{"formula": "3C-carborundum", "case": "Cl incorporated on the C sublattice (Cl(C)), q = +2, 1 unpaired spin", "xc": "PBEsol", "remark": "from a small supercell, whose images affect the defect strongly", "radial distance R of the 4 nearest Si atoms from Cl [angstrom]": 2.30, "longitudinal force constant ΦL(Cl–Si) for the 4 Si atoms nearest to Cl [eV/Å²]": 2.3}